Task: estimate the r²SCAN+rVV10 result for orthorhombic MnPb2BaSe4 [Cmcm].
Answer: abs(m_spin) on Mn (SOC) 4.18 μ_B

Task: estimate the DFT-r2SCAN result for monoclinic TaAm2LuO6 [P2_1/c].
Answer: abs(m_spin) on Am (SOC) 5.91 μ_B

Q: What does DFT-r2SCAN give for Y12Co6Au [Im-3]?
A: The abs(m_spin) on Co (SOC) is 0.91 μ_B, the abs(m_spin) on Au (SOC) is 0.13 μ_B and the total spin magnetization with SOC is 0.56 μB per formula unit.

Q: What does r²SCAN+U give for monoclinic FeTlK2F6 [P2_1/c]?
A: The abs(m_spin) on Fe (SOC) is 4.09 μ_B.

Task: estimate the r²SCAN+U+rVV10 result for RbFe2AuI8 [C2/m].
Answer: abs(m_spin) on Fe (SOC) 3.69 μ_B

Task: estimate the DFT-r2SCAN result for cubic Al2CoTa3N [Fd-3m].
Answer: abs(m_spin) on Co (SOC) 0.89 μ_B

Task: estimate the r²SCAN+U result for tetragonal CaCuCmO3Cl [P4/nmm].
Answer: abs(m_spin) on Cu (SOC) 0.57 μ_B and absolute local spin moment on curium including SOC 6.15 μ_B

Task: estimate the DFT-r2SCAN result for cubic GaIrCoNb [F-43m].
Answer: abs(m_spin) on Co (SOC) 1.74 μ_B, abs(m_spin) on Ir (SOC) 0.19 μ_B and total spin magnetization with SOC 1.99 μB per formula unit

Task: estimate the DFT-r2SCAN result for tetragonal Zn3Pt12Fe [P4/mmm].
Answer: abs(m_spin) on Fe (SOC) 3.52 μ_B

Q: What does DFT-r2SCAN give for rhombohedral AmOF [R-3m]?
A: The abs(m_spin) on Am (SOC) is 5.23 μ_B.

Q: What does DFT-r2SCAN give for WMo2Cr3 [Cmmm]?
A: The abs(m_spin) on W (SOC) is 0.27 μ_B, the abs(m_spin) on Mo (SOC) is 0.37 μ_B, the abs(m_spin) on Cr (SOC) is 0.60 μ_B and the total spin magnetization with SOC is 0.57 μB per formula unit.

Task: estimate the r²SCAN+U result for monoclinic Pu2NaCs3I9 [C2/m].
Answer: abs(m_spin) on Pu (SOC) 5.13 μ_B and total spin magnetization with SOC 10.73 μB per formula unit

Task: estimate the DFT-r2SCAN result for orthorhombic In2HfSc5 [Pbam].
Answer: abs(m_spin) on Sc (SOC) 0.50 μ_B, abs(m_spin) on Hf (SOC) 0.63 μ_B and total spin magnetization with SOC 4.30 μB per formula unit

Task: estimate the DFT-r2SCAN result for ThCo2Si2 [I4/mmm].
Answer: abs(m_spin) on Co (SOC) 0.79 μ_B and total spin magnetization with SOC 1.38 μB per formula unit

Q: What does r²SCAN+U give for monoclinic MnWP2O8 [P2_1/m]?
A: The abs(m_spin) on Mn (SOC) is 4.14 μ_B and the abs(m_spin) on W (SOC) is 0.94 μ_B.

Q: What does r²SCAN+rVV10 give for Na2PbNpCl8 [P2/m]?
A: The abs(m_spin) on Np (SOC) is 2.72 μ_B and the total spin magnetization with SOC is 2.87 μB per formula unit.